Computed values

r2SCAN shifted to the HSE06 gap predicts that Ba3Er2O5Cl2 (I4/mmm) (remark: 4f levels left out) has an E_onset (direct absorption, α = 1/μm) of 6.04 eV, a calculated absorption onset relative to the band gap of 0.82 eV, an E_onset (direct absorption, α = 10/μm) of 6.45 eV, an α_direct at λ = 589 nm of 0.00 per μm and an ideal solar cell efficiency η (thickness L = 0.5 μm, direct absorption) of 0.0 %.

r2SCAN shifted to the HSE06 gap gives Cs3PrP2O8 (P-3m1, trigonal) (remark: 4f levels left out) an E_onset (direct absorption, α = 1/μm) of 6.41 eV, a calculated absorption onset relative to the band gap of 0.11 eV, an E_onset (direct absorption, α = 10/μm) of 6.89 eV, an α_direct at λ = 589 nm of 0.00 per μm and an ideal solar cell efficiency η (thickness L = 0.5 μm, direct absorption) of 0.0 %.

r2SCAN+rVV10 shifted to the HSE06 gap predicts that PuKRb2Br6 (P21/c, monoclinic) has an E_onset (direct absorption, α = 1/μm) of 5.52 eV, a calculated absorption onset relative to the band gap of 1.95 eV, an E_onset (direct absorption, α = 10/μm) of 5.60 eV, an α_direct at λ = 589 nm of 0.00 per μm and an ideal solar cell efficiency η (thickness L = 0.5 μm, direct absorption) of 0.1 %.

r2SCAN+rVV10 shifted to the HSE06 gap gives C18H48GeSi4 (R3) an E_onset (direct absorption, α = 1/μm) of 5.90 eV, a calculated absorption onset relative to the band gap of 0.13 eV, an E_onset (direct absorption, α = 10/μm) of 6.24 eV, an α_direct at λ = 589 nm of 0.00 per μm and an ideal solar cell efficiency η (thickness L = 0.5 μm, direct absorption) of 0.0 %.